1. Ti12PdZn3 in P4/mmm: r2SCAN volume 16 Å³ per atom